First-principles data

* complex of one oxygen vacancy and one added nitrogen atom near the boundary between an amorphous Al₂O₃ film and bixbyite-phase In₂O₃(001), 4.7 Å away from interface 1, within the bixbyite In₂O₃: HSE (remark: one site in one model) net spin moment of the cell at charge 0 1 μ_B, shortest bond length of the N atom, to In, charge state 0 2.14 angstrom, atomic charge of N in the intrinsic atomic orbital basis, charge state 0 -0.70 e, largest atomic Hirshfeld spin population, on N, charge state 0 0.71 μ_B
* V_O with added F near the a-Al₂O₃/a-SiO₂ interface, at a depth of 1.2 Å in amorphous Al₂O₃ from interface 1: HSE (remark: one site in one model) net spin moment of the cell at charge +1 0.00 μ_B, shortest bond length of the F atom, to Al, charge state +1 1.784 angstrom, atomic charge of F in the intrinsic atomic orbital basis, charge state +1 -0.48 e
* Bi substitutional at the S site of freestanding single-layer 1T-HfS₂: HSE (remark: such sites, shapes and spins missed their lab check) overall spin moment when the charge is +2 1 μ_B, nearest-neighbour Bi–S distance in charge state +2 2.68 angstrom, atomic charge of Bi by Bader partitioning, total charge +2 0.25 e, overall spin moment when the charge is +1 2 μ_B, nearest-neighbour Bi–Hf distance in charge state +1 3.24 angstrom, atomic charge of Bi by Bader partitioning, total charge +1 -0.18 e
* Si vacancy near the interface of SiO2 on 4H-SiC(11-20), in 4H-SiC, 3.8 Å from interface 2, site coordinated by 4 C: HSE (remark: one site in one model) net spin moment of the cell at charge -1 3 μ_B, shortest C···C separation across the vacancy, charge state -1 3.30 angstrom, largest atomic Hirshfeld spin population, on C, charge state -1 0.51 μ_B
* oxygen vacancy near the a-SiO₂/a-InGaZnO₄ interface, distance to interface 1 = 3.3 Å, in a-InGaZnO₄, nearest neighbors 1 × Ga, 1 × In, 2 × Zn: HSE (remark: one site in one model) net spin moment of the cell at charge +1 1 μ_B, d_min(Ga-Zn) across the vacancy, q = +1 3.02 angstrom, largest atomic Hirshfeld spin population, on In, charge state +1 0.29 μ_B
* N vacancy in the interfacial region of pseudomorphic Al₀.₂₅Ga₀.₇₅N on GaN(0001), 3.5 Å into the Al₀.₂₅Ga₀.₇₅N from interface 1, the Ga-face (0001) of GaN against Al₀.₂₅Ga₀.₇₅N, site bonded to 1 Al + 3 Ga: HSE (remark: one site in one model) net spin moment of the cell at charge -1 0.00 μ_B, shortest Ga···Ga separation across the vacancy, charge state -1 2.66 angstrom
* O vacancy near the interface of amorphous HfO₂ on monolayer WS₂, interface 1, depth 3.2 Å into a-HfO₂, 3 hafnium neighbors: HSE06+D3(BJ) (remark: one site in one model) net spin moment of the cell at charge +2 0.00 μ_B, shortest Hf···Hf separation across the vacancy, charge state +2 3.40 angstrom
* a Si vacancy near the interface of pseudomorphic Si0.5Ge0.5 on Si(001), 3.4 Å into the Si from interface 1, at a site bonded to 4 Si: HSE (remark: one site in one model) net spin moment of the cell at charge 0 0.00 μ_B, shortest Si···Si separation across the vacancy, charge state 0 2.95 angstrom
* Cu on Mo's site in free-standing monolayer 2H-MoTe2: HSE (remark: the spin is unsure; may be a broken-symmetry spin state; such sites, shapes and spins missed their lab check) overall spin moment when the charge is 0 1 μ_B
* Si vacancy near the interface of SiO2 on Si(001) under 1.5% biaxial tension, Si side of interface 1, 2.1 Å in, site bound to 4 Si: HSE (remark: one site in one model) net spin moment of the cell at charge -1 1 μ_B, shortest Si···Si separation across the vacancy, charge state -1 2.50 angstrom, largest atomic Hirshfeld spin population, on Si, charge state -1 0.57 μ_B
* an extra Ca atom in amorphous SiOₓ with x = 1.5, charge +1, mean over cells' lowest sites: r²SCAN (remark: the glass is a bond-switching model) total spin moment of the cell 1 μ_B
* V_O with added Cl near the a-Al₂O₃/a-InGaZnO₄ interface, at a depth of 1.5 Å in amorphous InGaZnO₄ from interface 1: HSE (remark: one site in one model) net spin moment of the cell at charge +1 0.00 μ_B, shortest bond length of the Cl atom, to Ga, charge state +1 2.327 angstrom, atomic charge of Cl in the intrinsic atomic orbital basis, charge state +1 -0.14 e
* substitutional oxygen on the sulfur sublattice of an unsupported 2H-MoS₂ monolayer at 2% tensile biaxial strain: HSE (remark: such sites, shapes and spins missed their lab check) overall spin moment when the charge is 0 0.0 μ_B, nearest-neighbour O–Mo distance in charge state 0 2.06 angstrom, atomic charge of O by Bader partitioning, total charge 0 -1.08 e
* near-interface Si dangling bond (back bonds: 2 N, 1 O) in Si₄O₅N₂ on Si(001), at a depth of 4.1 Å in amorphous Si₄O₅N₂ from interface 1: HSE (remark: one site in one model) net spin moment of the cell at charge +1 0.00 μ_B, shortest bond length of the Si atom, to O, charge state +1 1.563 angstrom, atomic charge of Si in the intrinsic atomic orbital basis, charge state +1 1.68 e
* Al substitutional at the Sn site of freestanding single-layer 1T-SnS₂: HSE (remark: such sites, shapes and spins missed their lab check) overall spin moment when the charge is +2 1 μ_B, nearest-neighbour Al–S distance in charge state +2 2.24 angstrom, atomic charge of Al by Bader partitioning, total charge +2 2.33 e, overall spin moment when the charge is +1 0.0 μ_B, nearest-neighbour Al–S distance in charge state +1 2.38 angstrom, atomic charge of Al by Bader partitioning, total charge +1 2.35 e
* O vacancy near the interface of monoclinic-phase HfO₂(001) on an amorphous SiO₂ layer, 5.9 Å from interface 2 on the m-HfO₂ side, 3-fold Hf-coordinated site: HSE (remark: one site in one model) net spin moment of the cell at charge 0 0.00 μ_B, shortest Hf···Hf separation across the vacancy, charge state 0 3.28 angstrom